RPBE ΔSCF on r2SCAN+rVV10 geometries run on Ir(111), with a quarter layer of O in fcc hollows (2×2), surface Ir atom (bonded to 9 Ir, and to Nb of the adsorbate; 1.3 Å below the adsorbate-free surface's top heavy atom) beside reacted NbCl5 (split into Cl4Nb (on Ir and O) and Cl (on Ir)), coverage 0.98 per nm² (remark: its lab check passed, but had no case like this; other products may be lower) finished: Ir 4f7/2 binding energy (referenced to the Fermi level, calibrated to one measured line) = 60.50 eV, Ir 4f7/2 BE shift from the substrate signal = -0.31 eV